Calculated properties

DFT (PBEsol) run on Cd3Be5Te8 [R3m] finished: formation energy per atom = -0.28 eV per atom
DFT (LDA) run on Hg2Sn4Se5Te [P3m1] (remark: doubtful: it includes the strain energy of another functional's geometry) finished: formation energy per atom = -0.30 eV per atom